DFT results

RuCr3Mo2Mn2 in Pmmm, No. 47 was studied in DFT (PBEsol) (remark: doubtful), where its net moment equals 0.39 μB per atom.

Within r2SCAN+SOC, Pu4As3P in Pm-3m, No. 221 is found to have a density of states within about 0.2 eV of the Fermi level of 1.355 states/eV per atom, a largest spin moment on one atom of 4.772 μB and a largest orbital moment on one atom, in size of 1.721 μB.

Within DFT (PBEsol), Sn3Mg in P4/mmm, No. 123 is found to have a density of 6.325 g/cm³, a mean distance to the nearest neighbour of 3.271 Å, a lattice constant a of 4.669 Å, a lattice constant c of 4.582 Å and a mean distance from the Mg site to its 12 nearest neighbours of 3.281 Å.

Within DFT (PBEsol), Nb6MnMg in Pm-3 (remark: without LO-TO splitting) is found to have a top optical phonon of 340 cm⁻¹.

Within HSE06 hybrid DFT, SnAsSe in Pnna (on the lattice of GeAsSe) is found to have a calculated smallest direct gap of 1.902 eV.

NbK3O4 in I-42m, No. 121 was studied in HSE06 hybrid DFT, where its calculated smallest direct gap equals 5.121 eV, its shear modulus (Hill average) equals 11.71 GPa, its Young's modulus (Hill average) equals 31.51 GPa, its elastic constant C11 equals 46.54 GPa, its elastic constant C12 equals 25.93 GPa and its elastic constant C13 equals 29.42 GPa.

Within r2SCAN meta-GGA, TiSi3NbC5 in P3m1, No. 156 is found to have a density of 4.053 g/cm³, a mean distance to the nearest neighbour of 1.930 Å, a lattice constant a of 3.183 Å, a lattice constant c of 13.31 Å and a mean distance from the Nb site to its 4 nearest neighbours of 2.057 Å.

Within DFT (PBEsol), TaCa6SO7 in F-43m, No. 216 is found to have a bulk modulus of 93 GPa.